DFT results

When a C atom (bonded to 3 H and Al; C-Al 1.99 Å; one of 2 alike) of intact adsorbed AlMe3 on α-cristobalite SiO₂ (101) with silanol number α_OH = 4.9 nm⁻² (single silanols) (coverage 0.61 per nm²) is calculated with PBEsol ΔSCF on r2SCAN+rVV10 geometries (remark: not checked against measurements), the C 1s XPS chemical shift vs. gas-phase Al(CH3)3 (its C bonded to 3 H and Al) is -0.94 eV. When a C atom (in C3H9Si; bonded to 3 H and Si; one of 3 alike) of reacted SiHMe3 (split into C3H9Si (on O) and H (on Ru)) on Ru(0001) surface with a 1/4 ML p(2×2) oxygen adlayer in hcp hollow sites (coverage 0.99 per nm²) is calculated with RPBE ΔSCF on r2SCAN+rVV10 geometries (remark: not checked against measurements; other products may be lower; the hole is probably overscreened in this small cell), the core-level C 1s binding-energy shift (relative to C bonded to 3 H and Si in gaseous SiHMe3, after adding the adsorbate-free surface's work function) is -0.65 eV.